DFT results

Within r2SCAN+rVV10, an antipolar Pbca ZrO2 (210) slab in vacuum (7 cation layers) (clean slab, indexed to a 10.1 × 5.3 × 5.1 Å bulk cell) (remark: not checked against measurements) is found to have a CN_eff (cation layer 7 from the higher-E_vac side) of 5.3. Within r2SCAN+rVV10, a free-standing (101) film of 8 cation layers cut from polar orthorhombic (Pca21) HfO2 (polar axis c, with 1 HCl taken up on each face per 36 Å² cell) (remark: not checked against measurements; it may have no barrier to the lower form; only metastable) is found to have an effective co-ordination number of cation layer 7, counting inwards from the face with positive bound polarisation charge of 6.2 and an effective co-ordination number of cation layer 8, counting inwards from the face with positive bound polarisation charge of 5.5. Within r2SCAN+rVV10, a free-standing (110) film of 7 cation layers cut from monoclinic (P21/c) Hf0.5Zr0.5O2 (Hf and Zr in alternate planes, bare) (remark: not checked against measurements) is found to have a CN_eff (cation layer 7 from the higher-E_vac side) of 5.3.